Relaxed structures from a DFT study of the reaction O-Si(OEt)3* + O3 → O-Si(OEt)2(OCHMe-OOOH)* (oxidant's insertion; following O-H* + Si(OEt)4 → O-Si(OEt)3* + EtOH; the grafted Si is bonded to one O of the surface) on α-cristobalite SiO2(101) with 4.9 single silanols per nm²

They can include metastable forms and reference structures, such as a clean host or a free molecule. Learned potentials proposed many of the starting structures, and made any amorphous part.

A slab (C6H30O70Si33), relaxed in r2SCAN+rVV10 with the first 40 atoms held:
139
Lattice="12.8567 0 0 -2.0524 12.6918 0 0 0 27.5" pbc="T T F"
H 7.08 2.814 6
H 3.353 5.987 6
H -0.375 9.16 6
H 8.755 12.333 6
H 1.73 0.184 6.474
H 10.859 3.357 6.474
H 7.132 6.53 6.474
H 3.405 9.703 6.474
O 5.86 1.102 7.332
O 2.133 4.275 7.332
O 11.262 7.448 7.332
O 7.535 10.621 7.332
Si 6.589 2.542 7.355
Si 2.862 5.715 7.355
Si -0.866 8.888 7.355
Si 8.264 12.061 7.355
Si 2.254 0.295 7.843
O 9.267 0.518 7.773
Si 11.383 3.467 7.843
O 5.539 3.691 7.773
Si 7.656 6.64 7.843
O 1.812 6.864 7.773
Si 3.929 9.813 7.843
O 10.941 10.037 7.773
O 0 2.816 7.898
O 9.129 5.989 7.898
O 5.402 9.162 7.898
O 1.675 12.335 7.898
Si 5.232 0.017 8.345
O 2.383 1.84 8.29
Si 1.505 3.19 8.345
O 11.512 5.013 8.29
Si 10.634 6.363 8.345
O 7.785 8.186 8.29
Si 6.907 9.536 8.345
O 4.058 11.358 8.29
O 7.806 2.577 8.414
O 4.078 5.75 8.414
O 0.351 8.923 8.414
O 9.481 12.096 8.414
Si 5.374 4.889 8.848
Si 1.65 8.066 8.847
Si 10.774 11.238 8.844
Si 9.109 1.721 8.853
O 10.408 2.68 8.862
O 6.678 5.844 8.867
O 2.954 9.02 8.865
O -0.773 12.185 8.867
O 5.274 0.635 9.84
O 1.519 3.845 9.816
O 10.698 6.99 9.828
O 6.921 10.158 9.836
O 5.15 4.287 10.331
O 1.458 7.493 10.345
O 10.516 10.652 10.325
O 8.954 1.164 10.36
Si 4.668 0.362 11.312
O 0.209 2.108 11.268
Si 0.927 3.558 11.286
O 9.248 5.332 11.255
Si 10.069 6.727 11.283
O 5.55 8.493 11.322
Si 6.328 9.916 11.315
O 1.839 11.631 11.259
O 9.055 7.932 11.629
O 3.637 1.544 11.693
O -0.126 4.718 11.682
O 5.318 11.105 11.705
Si 5.709 4.44 11.839
Si -1.746 10.81 11.817
Si 9.476 1.362 11.883
Si 1.991 7.657 11.861
O -0.279 10.137 11.862
O 7.188 3.811 11.961
O 3.465 7.02 12.024
O 10.95 0.736 12.086
O 5.843 6.003 12.243
O -1.592 12.358 12.24
O 9.585 2.923 12.3
O 2.141 3.615 12.346
Si 8.693 4.264 12.34
O 2.106 9.213 12.302
Si 1.214 10.561 12.291
O 5.826 0.351 12.439
Si 12.503 1.061 12.377
O 11.222 6.706 12.414
Si 5.005 7.379 12.352
O 7.534 9.925 12.391
O 8.434 0.594 12.838
Si 3.404 2.714 12.793
Si -0.297 5.874 12.809
O 0.967 6.882 12.835
Si 8.843 9.062 12.765
O 10.138 10.025 12.845
Si 5.138 12.257 12.841
O 4.72 3.665 12.857
O 8.796 4.895 13.839
O 5.227 7.987 13.849
O 1.182 11.225 13.76
O -0.171 1.686 13.863
H 8.81 5.852 13.959
H 0.737 1.834 14.166
O 2.978 2.117 14.232
O 8.63 8.318 14.201
O -0.405 5.267 14.302
O 5.088 11.671 14.337
H 11.889 4.499 14.435
H 5.261 7.328 14.551
H 7.746 8.399 14.571
H -0.213 8.73 14.633
H 4.397 11.059 14.644
H 3.488 1.396 14.657
H 2.961 8.332 15.013
H -1.187 11.005 15.045
H 10.995 8.61 15.246
H 6.349 1.69 15.283
Si 1.673 11.258 15.295
O 4.234 0.097 15.535
C -0.849 8.922 15.502
O 6.617 6.221 15.62
O 2.981 10.319 15.551
C 2.931 8.93 15.927
C -0.838 10.386 15.877
H 5.028 2.594 16.049
O 6.646 4.987 15.957
C 5.775 1.814 16.203
H -0.496 8.305 16.33
H 5.041 8.897 16.331
O 0.476 10.816 16.277
O 7.721 4.556 16.429
H 1.986 8.735 16.438
C 5.121 0.513 16.594
H -1.489 10.576 16.731
H 3.819 12.427 16.747
C 4.106 8.626 16.823
H 6.458 2.134 16.99
H 4.128 7.56 17.063
H 4.533 0.623 17.51
H 4.035 9.184 17.758

A slab (C6H30O70Si33), relaxed in r2SCAN+rVV10 with the first 40 atoms held:
139
Lattice="12.8567 0 0 -2.0524 12.6918 0 0 0 27.5" pbc="T T F"
H 7.08 2.814 6
H 3.353 5.987 6
H -0.375 9.16 6
H 8.755 12.333 6
H 1.73 0.184 6.474
H 10.859 3.357 6.474
H 7.132 6.53 6.474
H 3.405 9.703 6.474
O 5.86 1.102 7.332
O 2.133 4.275 7.332
O 11.262 7.448 7.332
O 7.535 10.621 7.332
Si 6.589 2.542 7.355
Si 2.862 5.715 7.355
Si -0.866 8.888 7.355
Si 8.264 12.061 7.355
Si 2.254 0.295 7.843
O 9.267 0.518 7.773
Si 11.383 3.467 7.843
O 5.539 3.691 7.773
Si 7.656 6.64 7.843
O 1.812 6.864 7.773
Si 3.929 9.813 7.843
O 10.941 10.037 7.773
O 0 2.816 7.898
O 9.129 5.989 7.898
O 5.402 9.162 7.898
O 1.675 12.335 7.898
Si 5.232 0.017 8.345
O 2.383 1.84 8.29
Si 1.505 3.19 8.345
O 11.512 5.013 8.29
Si 10.634 6.363 8.345
O 7.785 8.186 8.29
Si 6.907 9.536 8.345
O 4.058 11.358 8.29
O 7.806 2.577 8.414
O 4.078 5.75 8.414
O 0.351 8.923 8.414
O 9.481 12.096 8.414
Si 9.11 1.719 8.846
Si 10.773 11.238 8.845
O 10.406 2.682 8.862
Si 5.379 4.889 8.855
O 6.679 5.848 8.863
Si 1.651 8.066 8.854
O 2.953 9.021 8.865
O -0.773 12.185 8.867
O 5.253 0.631 9.843
O 1.532 3.848 9.812
O 10.653 7.015 9.823
O 6.913 10.188 9.819
O 8.961 1.114 10.333
O 5.21 4.291 10.348
O 10.507 10.661 10.329
O 1.468 7.503 10.361
O 0.157 2.13 11.234
O 9.213 5.352 11.237
Si 4.629 0.387 11.313
Si 0.895 3.571 11.261
Si 10.004 6.763 11.273
O 5.512 8.524 11.268
Si 6.28 9.952 11.281
O 1.775 11.666 11.282
O -0.153 4.75 11.615
O 3.617 1.595 11.674
O 8.988 7.953 11.656
O 5.268 11.148 11.654
Si 11.063 10.832 11.834
Si 9.463 1.351 11.854
Si 5.7 4.507 11.879
Si 1.953 7.683 11.897
O -0.332 10.155 11.921
O 10.933 0.739 12.124
O 7.175 3.898 12.135
O 3.432 7.089 12.126
O 9.591 2.928 12.174
O 5.812 6.079 12.216
O -1.612 12.385 12.241
Si 8.726 4.274 12.348
O 2.037 9.24 12.333
Si 1.163 10.597 12.326
O 5.784 0.375 12.444
Si 12.487 1.088 12.367
O 2.074 3.629 12.359
O 11.18 6.764 12.386
Si 4.985 7.455 12.371
O 7.477 9.985 12.365
Si -0.369 5.887 12.747
O 8.396 0.627 12.813
Si 3.371 2.756 12.782
O 0.915 6.868 12.84
Si 8.761 9.104 12.774
O 10.061 10.069 12.85
Si 5.106 12.278 12.815
O 4.663 3.734 12.85
O -0.118 1.753 13.834
O 8.978 4.89 13.838
O 1.155 11.27 13.791
O 5.178 8.074 13.859
H 0.809 1.783 14.122
H 9.903 4.93 14.121
H 6.088 8.235 14.146
O 2.944 2.138 14.214
O -0.732 5.184 14.174
O 8.38 8.472 14.22
O 5.086 11.671 14.301
H -0.345 4.32 14.35
H 8.676 7.598 14.495
H 3.487 1.444 14.647
H 4.392 11.074 14.629
H -0.398 8.909 14.745
H 6.404 1.74 15.027
H 3.007 8.41 15.012
H -1.16 11.263 15.123
O 6.667 5.862 15.167
Si 1.698 11.349 15.308
H 10.824 8.946 15.412
O 4.287 0.188 15.482
C -0.987 9.173 15.628
O 2.989 10.394 15.565
H 5.156 2.71 15.83
C 2.927 8.997 15.928
C 5.89 1.916 15.973
C -0.843 10.639 15.965
O 7.428 5.59 16.134
O 8.513 6.244 16.22
O 0.51 10.961 16.327
H 1.961 8.8 16.398
H 5.017 8.948 16.403
C 5.241 0.646 16.467
H -0.661 8.55 16.463
H 3.934 12.556 16.618
H 6.627 2.256 16.703
H -1.459 10.903 16.827
C 4.066 8.684 16.865
H 4.077 7.616 17.087
H 4.706 0.812 17.407
H 3.963 9.236 17.801

A slab (C6H30O70Si33), relaxed in r2SCAN+rVV10 with the first 40 atoms held:
139
Lattice="12.8567 0 0 -2.0524 12.6918 0 0 0 27.5" pbc="T T F"
H 7.08 2.814 6
H 3.353 5.987 6
H -0.375 9.16 6
H 8.755 12.333 6
H 1.73 0.184 6.474
H 10.859 3.357 6.474
H 7.132 6.53 6.474
H 3.405 9.703 6.474
O 5.86 1.102 7.332
O 2.133 4.275 7.332
O 11.262 7.448 7.332
O 7.535 10.621 7.332
Si 6.589 2.542 7.355
Si 2.862 5.715 7.355
Si -0.866 8.888 7.355
Si 8.264 12.061 7.355
Si 2.254 0.295 7.843
O 9.267 0.518 7.773
Si 11.383 3.467 7.843
O 5.539 3.691 7.773
Si 7.656 6.64 7.843
O 1.812 6.864 7.773
Si 3.929 9.813 7.843
O 10.941 10.037 7.773
O 0 2.816 7.898
O 9.129 5.989 7.898
O 5.402 9.162 7.898
O 1.675 12.335 7.898
Si 5.232 0.017 8.345
O 2.383 1.84 8.29
Si 1.505 3.19 8.345
O 11.512 5.013 8.29
Si 10.634 6.363 8.345
O 7.785 8.186 8.29
Si 6.907 9.536 8.345
O 4.058 11.358 8.29
O 7.806 2.577 8.414
O 4.078 5.75 8.414
O 0.351 8.923 8.414
O 9.481 12.096 8.414
Si 5.37 4.891 8.844
Si 1.655 8.066 8.849
Si 10.773 11.237 8.843
Si 9.109 1.721 8.854
O 10.408 2.68 8.862
O 6.682 5.838 8.868
O 2.953 9.026 8.864
O -0.774 12.185 8.867
O 5.273 0.632 9.841
O 1.518 3.826 9.824
O 10.683 6.981 9.84
O 6.932 10.174 9.825
O 5.098 4.312 10.325
O 1.508 7.488 10.35
O 10.516 10.631 10.317
O 8.957 1.165 10.36
Si 4.665 0.355 11.312
O 0.22 2.12 11.335
Si 0.949 3.563 11.308
O 9.315 5.27 11.269
Si 10.076 6.697 11.305
O 5.621 8.424 11.262
Si 6.329 9.882 11.289
O 1.805 11.642 11.251
O 3.652 1.547 11.703
O -0.077 4.746 11.695
O 9.031 7.87 11.681
O 5.283 11.037 11.688
O 7.183 3.782 11.821
Si 5.708 4.435 11.812
Si 11.108 10.789 11.809
Si 9.477 1.324 11.889
Si 2.032 7.675 11.87
O -0.284 10.11 11.87
O 10.956 0.712 12.078
O 3.507 7.054 12.091
O -1.589 12.337 12.218
O 9.561 2.878 12.347
Si 8.664 4.209 12.305
O 5.887 5.984 12.26
O 2.129 9.238 12.286
Si 1.206 10.562 12.288
O 5.828 0.307 12.433
Si 12.505 1.036 12.402
O 2.174 3.629 12.354
O 11.239 6.726 12.432
Si 5.062 7.378 12.369
O 7.528 9.916 12.372
O 8.439 0.519 12.816
Si 3.429 2.718 12.804
Si -0.271 5.898 12.814
O 0.993 6.909 12.832
Si 8.824 9.05 12.771
O 10.13 10.001 12.835
Si 5.133 12.194 12.824
O 4.756 3.654 12.854
O 8.603 4.878 13.8
O 1.165 11.218 13.762
O -0.194 1.573 13.919
H 7.879 5.504 13.908
O 5.245 7.994 13.86
H 6.137 8.244 14.135
H 0.683 1.856 14.208
O 3.013 2.127 14.246
O 8.442 8.418 14.224
O -0.407 5.226 14.275
O 5.096 11.599 14.316
H 9.047 7.788 14.635
H 4.408 10.987 14.626
H 3.541 1.408 14.652
H 11.756 5.537 14.862
H 3.004 8.339 14.877
H -0.82 8.989 14.957
H 6.519 1.642 15.091
H -1.087 11.462 15.119
Si 1.725 11.293 15.273
O 4.363 0.114 15.437
O 2.977 10.29 15.535
O 10.17 6.462 15.641
H 10.48 9.402 15.69
H 5.238 2.614 15.84
C 2.838 8.877 15.81
C -1.296 9.437 15.835
C 5.961 1.816 16.012
C -0.86 10.875 16.015
H 1.819 8.683 16.158
O 0.54 10.94 16.311
C 5.279 0.549 16.466
O 9.505 5.731 16.452
O 8.27 5.922 16.506
H 4.86 8.715 16.503
H 3.958 12.448 16.636
H -1.034 8.849 16.717
H 6.664 2.147 16.779
C 3.854 8.477 16.849
H -1.381 11.334 16.857
H 3.799 7.401 17.023
H 4.709 0.709 17.385
H 3.672 8.995 17.791

A slab (C6H30O70Si33), relaxed in r2SCAN+rVV10 with the first 40 atoms held:
139
Lattice="12.8567 0 0 -2.0524 12.6918 0 0 0 27.5" pbc="T T F"
H 7.08 2.814 6
H 3.353 5.987 6
H -0.375 9.16 6
H 8.755 12.333 6
H 1.73 0.184 6.474
H 10.859 3.357 6.474
H 7.132 6.53 6.474
H 3.405 9.703 6.474
O 5.86 1.102 7.332
O 2.133 4.275 7.332
O 11.262 7.448 7.332
O 7.535 10.621 7.332
Si 6.589 2.542 7.355
Si 2.862 5.715 7.355
Si -0.866 8.888 7.355
Si 8.264 12.061 7.355
Si 2.254 0.294 7.843
O 9.266 0.518 7.774
Si 11.383 3.467 7.843
O 5.539 3.691 7.774
Si 7.656 6.64 7.843
O 1.812 6.864 7.774
Si 3.929 9.813 7.843
O 10.942 10.037 7.774
O 0 2.816 7.898
O 9.129 5.989 7.898
O 5.402 9.162 7.898
O 1.675 12.335 7.898
Si 5.232 0.017 8.345
O 2.383 1.84 8.29
Si 1.505 3.19 8.345
O 11.512 5.013 8.29
Si 10.634 6.363 8.345
O 7.785 8.186 8.29
Si 6.907 9.536 8.345
O 4.058 11.358 8.29
O 7.806 2.577 8.414
O 4.078 5.75 8.414
O 0.351 8.923 8.414
O 9.48 12.096 8.414
Si 10.772 11.237 8.844
Si 9.11 1.72 8.851
O 10.408 2.68 8.862
Si 5.378 4.89 8.852
O 6.679 5.848 8.864
Si 1.652 8.067 8.853
O 2.953 9.023 8.864
O -0.775 12.185 8.867
O 5.259 0.633 9.842
O 1.504 3.836 9.823
O 10.68 7.015 9.816
O 6.917 10.172 9.828
O 8.957 1.146 10.35
O 5.194 4.298 10.345
O 10.5 10.641 10.318
O 1.482 7.501 10.36
O 9.231 5.325 11.197
Si 10.004 6.744 11.247
Si 4.625 0.378 11.305
O 0.157 2.14 11.302
Si 0.891 3.582 11.291
O 5.493 8.513 11.27
Si 6.278 9.932 11.289
O 1.755 11.668 11.254
O 8.97 7.933 11.585
O 3.614 1.586 11.667
O -0.139 4.77 11.667
O 5.281 11.139 11.661
Si 11.052 10.807 11.824
Si 9.455 1.363 11.877
Si 5.703 4.505 11.869
Si 1.96 7.699 11.894
O -0.338 10.137 11.909
O 10.919 0.734 12.13
O 7.181 3.899 12.092
O 9.584 2.932 12.245
O 5.811 6.073 12.228
O 3.426 7.085 12.159
O -1.632 12.36 12.222
Si 8.722 4.289 12.341
O 2.054 9.26 12.311
Si 1.154 10.601 12.305
O 5.771 0.35 12.443
Si 12.475 1.065 12.399
O 2.099 3.643 12.362
O 11.155 6.763 12.382
Si 4.983 7.45 12.386
O 7.463 9.929 12.392
Si 8.765 9.047 12.743
O 8.381 0.627 12.82
Si 3.385 2.746 12.773
O 4.681 3.717 12.844
Si -0.376 5.93 12.776
O 0.907 6.916 12.843
O 10.051 10.028 12.831
Si 5.1 12.268 12.82
O 8.923 5.001 13.799
O 1.141 11.283 13.765
O -0.152 1.649 13.895
O 5.189 8.072 13.87
H 6.096 8.258 14.147
H 0.767 1.767 14.174
O 2.968 2.152 14.218
H 9.807 4.916 14.183
O -0.729 5.318 14.236
H 8.686 7.371 14.22
O 8.455 8.306 14.161
O 5.074 11.659 14.305
H 4.377 11.06 14.625
H 3.499 1.449 14.655
H -0.038 4.848 14.72
H -0.381 8.874 14.702
O 2.554 5.281 14.895
H 2.998 8.389 14.971
H 6.355 1.762 15.098
H -1.186 11.216 15.082
O 3.753 5.363 15.26
Si 1.673 11.336 15.289
H 10.835 8.88 15.351
O 4.266 0.169 15.488
O 2.959 10.368 15.534
O 1.77 4.587 15.626
C -0.984 9.126 15.58
H 5.094 2.69 15.933
C 2.882 8.969 15.888
C -0.866 10.593 15.923
C 5.839 1.901 16.049
H 1.897 8.771 16.317
O 0.48 10.935 16.295
H -0.656 8.506 16.417
H 4.952 8.898 16.443
C 5.204 0.608 16.498
H 3.907 12.522 16.63
H 6.57 2.228 16.79
H -1.491 10.844 16.781
C 3.98 8.648 16.868
H 3.975 7.581 17.098
H 4.658 0.734 17.437
H 3.846 9.205 17.797

A slab (C6H30O67Si33), relaxed in r2SCAN+rVV10 with the first 40 atoms held:
136
Lattice="12.8567 0 0 -2.0524 12.6918 0 0 0 27.5" pbc="T T F"
H 7.08 2.814 6
H 3.353 5.987 6
H -0.375 9.16 6
H 8.755 12.333 6
H 1.73 0.184 6.474
H 10.859 3.357 6.474
H 7.132 6.53 6.474
H 3.405 9.703 6.474
O 5.86 1.102 7.332
O 2.133 4.275 7.332
O 11.262 7.448 7.332
O 7.535 10.621 7.332
Si 6.589 2.542 7.355
Si 2.862 5.715 7.355
Si -0.866 8.888 7.355
Si 8.264 12.061 7.355
Si 2.254 0.294 7.843
O 9.266 0.518 7.774
Si 11.383 3.467 7.843
O 5.539 3.691 7.774
Si 7.656 6.64 7.843
O 1.812 6.864 7.774
Si 3.929 9.813 7.843
O 10.942 10.037 7.774
O 0 2.816 7.898
O 9.129 5.989 7.898
O 5.402 9.162 7.898
O 1.675 12.335 7.898
Si 5.232 0.017 8.345
O 2.383 1.84 8.29
Si 1.505 3.19 8.345
O 11.512 5.013 8.29
Si 10.634 6.363 8.345
O 7.785 8.186 8.29
Si 6.907 9.536 8.345
O 4.058 11.358 8.29
O 7.806 2.577 8.414
O 4.078 5.75 8.414
O 0.351 8.923 8.414
O 9.48 12.096 8.414
Si 10.772 11.238 8.846
Si 9.11 1.721 8.851
O 10.408 2.68 8.862
Si 5.377 4.89 8.853
O 6.679 5.847 8.864
Si 1.65 8.065 8.855
O 2.953 9.021 8.865
O -0.773 12.184 8.868
O 5.252 0.627 9.845
O 1.526 3.845 9.814
O 10.682 7.012 9.818
O 6.917 10.169 9.83
O 5.19 4.293 10.344
O 10.497 10.663 10.328
O 8.96 1.154 10.354
O 1.464 7.501 10.36
O 0.165 2.115 11.24
O 9.219 5.33 11.193
Si 10.007 6.743 11.25
Si 4.624 0.377 11.312
Si 0.893 3.562 11.264
O 5.483 8.519 11.275
Si 6.277 9.933 11.291
O 1.768 11.657 11.273
O -0.162 4.734 11.622
O 8.98 7.937 11.59
O 3.613 1.585 11.676
O 5.286 11.146 11.662
Si 11.045 10.819 11.838
Si 9.45 1.378 11.882
Si 5.686 4.505 11.873
Si 1.937 7.677 11.899
O -0.346 10.151 11.915
O 10.921 0.764 12.142
O 7.166 3.902 12.103
O 3.413 7.076 12.136
O 5.799 6.076 12.22
O 9.572 2.947 12.255
Si 8.706 4.303 12.343
O 2.022 9.235 12.335
Si 1.15 10.593 12.32
O -1.644 12.368 12.263
O 5.776 0.357 12.445
Si 12.481 1.087 12.38
O 2.075 3.625 12.358
O 11.16 6.745 12.386
Si 4.964 7.447 12.379
O 7.46 9.924 12.395
Si 8.764 9.046 12.749
O 8.385 0.632 12.825
Si 3.368 2.747 12.783
O 4.661 3.724 12.849
Si -0.384 5.874 12.751
O 0.893 6.865 12.836
O 10.044 10.035 12.841
Si 5.103 12.273 12.822
O -0.112 1.758 13.842
O 8.909 5.028 13.795
O 1.137 11.276 13.78
O 5.154 8.054 13.872
H 0.816 1.788 14.126
O 2.938 2.133 14.215
H 9.807 4.979 14.153
O -0.736 5.176 14.182
H 8.658 7.356 14.207
H 6.055 8.254 14.153
O 8.46 8.3 14.166
H -0.366 4.302 14.347
O 5.079 11.662 14.306
H 4.375 11.074 14.633
H 3.474 1.434 14.653
H -0.328 8.86 14.702
H 6.385 1.706 15.072
H 3.017 8.38 15.086
H -1.189 11.182 15.095
H 10.883 8.829 15.34
Si 1.671 11.335 15.301
O 4.251 0.175 15.496
O 2.969 10.387 15.547
C -0.941 9.092 15.577
H 5.136 2.683 15.866
C -0.857 10.559 15.932
C 5.863 1.883 16.013
C 2.931 9.007 15.974
O 0.48 10.931 16.31
H -0.606 8.473 16.411
H 5.025 9.008 16.442
C 5.196 0.619 16.495
H 1.97 8.817 16.457
H 3.879 12.519 16.652
H 6.595 2.216 16.752
H -1.489 10.79 16.791
C 4.078 8.761 16.921
H 4.104 7.708 17.206
H 4.651 0.785 17.429
H 3.973 9.364 17.824

A slab (C6H30O70Si33), relaxed in r2SCAN+rVV10 with the first 40 atoms held:
139
Lattice="12.8567 0 0 -2.0524 12.6918 0 0 0 27.5" pbc="T T F"
H 7.08 2.814 6
H 3.353 5.987 6
H -0.375 9.16 6
H 8.755 12.333 6
H 1.73 0.184 6.474
H 10.859 3.357 6.474
H 7.132 6.53 6.474
H 3.405 9.703 6.474
O 5.86 1.102 7.332
O 2.133 4.275 7.332
O 11.262 7.448 7.332
O 7.535 10.621 7.332
Si 6.589 2.542 7.355
Si 2.862 5.715 7.355
Si -0.866 8.888 7.355
Si 8.264 12.061 7.355
Si 2.254 0.295 7.843
O 9.267 0.518 7.773
Si 11.383 3.467 7.843
O 5.539 3.691 7.773
Si 7.656 6.64 7.843
O 1.812 6.864 7.773
Si 3.929 9.813 7.843
O 10.941 10.037 7.773
O 0 2.816 7.898
O 9.129 5.989 7.898
O 5.402 9.162 7.898
O 1.675 12.335 7.898
Si 5.232 0.017 8.345
O 2.383 1.84 8.29
Si 1.505 3.19 8.345
O 11.512 5.013 8.29
Si 10.634 6.363 8.345
O 7.785 8.186 8.29
Si 6.907 9.536 8.345
O 4.058 11.358 8.29
O 7.806 2.577 8.414
O 4.078 5.75 8.414
O 0.351 8.923 8.414
O 9.481 12.096 8.414
Si 9.105 1.721 8.846
Si 5.381 4.892 8.847
Si 10.774 11.239 8.847
O 10.41 2.673 8.864
O 6.68 5.85 8.863
Si 1.65 8.065 8.857
O 2.952 9.021 8.864
O -0.772 12.186 8.867
O 1.543 3.81 9.832
O 10.688 7.014 9.818
O 6.932 10.173 9.826
O 5.244 0.608 9.854
O 8.888 1.152 10.336
O 5.212 4.294 10.336
O 10.512 10.677 10.336
O 1.465 7.502 10.363
O 9.292 5.281 11.189
O 5.48 8.514 11.239
Si 4.649 0.365 11.336
O 0.182 2.093 11.281
Si 0.925 3.53 11.293
Si 10.039 6.714 11.256
Si 6.286 9.918 11.28
O 1.778 11.655 11.342
O -0.127 4.707 11.638
O 8.984 7.878 11.615
O 3.654 1.582 11.714
O 5.295 11.128 11.655
Si 9.448 1.332 11.843
Si 5.739 4.525 11.849
Si 1.951 7.663 11.901
O -0.341 10.15 11.938
Si 11.046 10.81 11.852
O 10.914 0.674 11.962
O 7.21 3.903 12.078
O 3.432 7.062 12.115
O 9.603 2.89 12.249
O 5.849 6.095 12.192
Si 8.758 4.261 12.336
O -1.66 12.346 12.338
Si 12.431 1.05 12.367
O 2.104 3.595 12.396
O 11.2 6.73 12.383
Si 4.98 7.446 12.354
O 2.028 9.218 12.351
O 7.461 9.883 12.389
Si 1.152 10.575 12.367
O 5.817 0.349 12.451
O 8.424 0.587 12.832
Si 3.438 2.769 12.795
O 4.707 3.769 12.829
Si -0.353 5.849 12.762
O 0.925 6.838 12.847
Si 8.764 9.008 12.754
O 10.044 9.996 12.827
Si 5.13 12.243 12.827
O 12.531 1.783 13.811
O 8.959 4.974 13.792
O 5.16 8.063 13.845
O 1.113 11.213 13.85
H 9.858 4.932 14.149
H 6.06 8.256 14.136
O -0.712 5.148 14.189
O 8.454 8.294 14.184
O 3.171 2.193 14.284
H -0.39 4.25 14.334
H 8.686 7.36 14.259
O 5.117 11.611 14.303
H 0.042 1.31 14.57
H 3.698 1.429 14.629
H 4.424 11.01 14.624
H -1.347 10.432 14.858
H 2.927 8.368 14.953
H 6.718 1.612 15.134
O 4.477 0.174 15.347
Si 1.76 11.376 15.318
H 2.009 2.501 15.448
O 2.98 10.333 15.563
H 5.417 2.669 15.716
O 1.219 0.086 15.832
C 2.801 8.932 15.877
C -1.604 10.576 15.906
C 6.085 1.852 15.99
H 10.217 10.907 15.977
O 1.366 2.353 16.194
H 1.786 8.78 16.255
C 5.314 0.636 16.438
H -1.496 9.624 16.426
H 4.833 8.717 16.525
O 0.672 11.125 16.496
C -0.671 11.583 16.538
O 1.839 1.169 16.711
H 3.941 12.518 16.713
H 6.727 2.195 16.803
C 3.828 8.524 16.901
H 3.74 7.456 17.107
H 4.664 0.863 17.288
H -0.899 11.761 17.593
H 3.688 9.072 17.833

A slab (C6H30O70Si33), relaxed in r2SCAN+rVV10 with the first 40 atoms held:
139
Lattice="12.8567 0 0 -2.0524 12.6918 0 0 0 27.5" pbc="T T F"
H 7.08 2.814 6
H 3.353 5.987 6
H -0.375 9.16 6
H 8.755 12.333 6
H 1.73 0.184 6.474
H 10.859 3.357 6.474
H 7.132 6.53 6.474
H 3.405 9.703 6.474
O 5.86 1.102 7.332
O 2.133 4.275 7.332
O 11.262 7.448 7.332
O 7.535 10.621 7.332
Si 6.589 2.542 7.355
Si 2.862 5.715 7.355
Si -0.866 8.888 7.355
Si 8.264 12.061 7.355
Si 2.254 0.295 7.843
O 9.267 0.518 7.773
Si 11.383 3.467 7.843
O 5.539 3.691 7.773
Si 7.656 6.64 7.843
O 1.812 6.864 7.773
Si 3.929 9.813 7.843
O 10.941 10.037 7.773
O 0 2.816 7.898
O 9.129 5.989 7.898
O 5.402 9.162 7.898
O 1.675 12.335 7.898
Si 5.232 0.017 8.345
O 2.383 1.84 8.29
Si 1.505 3.19 8.345
O 11.512 5.013 8.29
Si 10.634 6.363 8.345
O 7.785 8.186 8.29
Si 6.907 9.536 8.345
O 4.058 11.358 8.29
O 7.806 2.577 8.414
O 4.078 5.75 8.414
O 0.351 8.923 8.414
O 9.481 12.096 8.414
Si 9.104 1.721 8.844
Si 5.38 4.892 8.846
Si 10.774 11.24 8.847
O 10.41 2.672 8.864
O 6.68 5.85 8.863
Si 1.65 8.065 8.857
O 2.952 9.02 8.864
O -0.772 12.186 8.867
O 1.552 3.811 9.832
O 10.688 7.014 9.818
O 6.936 10.172 9.826
O 5.24 0.603 9.857
O 8.877 1.151 10.332
O 5.212 4.293 10.335
O 10.517 10.682 10.34
O 1.463 7.5 10.363
O 9.291 5.279 11.187
O 5.476 8.512 11.233
Si 4.652 0.36 11.343
O 0.186 2.085 11.258
Si 0.929 3.522 11.289
Si 10.039 6.712 11.257
Si 6.283 9.915 11.276
O 1.782 11.65 11.357
O -0.126 4.698 11.633
O 8.986 7.877 11.619
O 5.293 11.127 11.645
O 3.656 1.575 11.727
Si 9.445 1.328 11.835
Si 5.738 4.524 11.848
O 10.912 0.669 11.935
Si 1.948 7.656 11.901
Si 11.045 10.816 11.858
O -0.343 10.155 11.952
O 7.209 3.902 12.078
O 3.43 7.057 12.112
O 9.601 2.886 12.243
O 5.85 6.095 12.191
Si 12.424 1.055 12.349
Si 8.758 4.258 12.333
Si 4.978 7.444 12.349
O -1.665 12.352 12.346
O 2.099 3.578 12.404
O 11.202 6.723 12.381
O 2.024 9.209 12.356
O 7.454 9.876 12.39
Si 1.153 10.569 12.38
O 5.823 0.349 12.456
O 8.431 0.578 12.83
Si 3.44 2.765 12.805
O 4.704 3.77 12.828
Si -0.353 5.838 12.759
O 0.925 6.827 12.846
Si 8.762 9.008 12.755
O 10.037 10.002 12.827
Si 5.135 12.238 12.823
O 12.499 1.822 13.777
O 8.963 4.969 13.79
O 5.157 8.065 13.839
O 1.122 11.195 13.868
H 9.863 4.929 14.143
H 6.057 8.261 14.129
O -0.712 5.13 14.183
O 8.457 8.296 14.187
O 3.19 2.195 14.302
H -0.413 4.22 14.305
H 8.687 7.362 14.262
O 5.124 11.592 14.292
H -0.02 1.375 14.563
H 3.709 1.422 14.641
H 4.433 10.989 14.611
H -1.282 10.276 14.846
H 2.947 8.37 14.963
Si 1.768 11.363 15.336
O 4.468 0.166 15.365
H 1.955 2.395 15.41
O 2.999 10.332 15.583
H 6.09 1.335 15.744
O -0.901 12.662 15.803
C 2.826 8.928 15.892
C -1.563 10.423 15.887
H 10.243 10.705 15.936
O 1.262 2.247 16.111
C 5.465 0.638 16.305
H 1.813 8.772 16.274
H -1.418 9.486 16.424
H 4.862 8.718 16.527
O 0.675 11.091 16.504
C -0.69 11.482 16.52
H 4.039 12.486 16.597
O 1.706 1.078 16.69
C 3.86 8.517 16.907
H 3.778 7.447 17.105
H 4.209 2.15 17.194
C 4.824 1.303 17.498
H -0.943 11.657 17.571
H 3.722 9.058 17.844
H 4.194 0.602 18.047
H 5.605 1.667 18.169
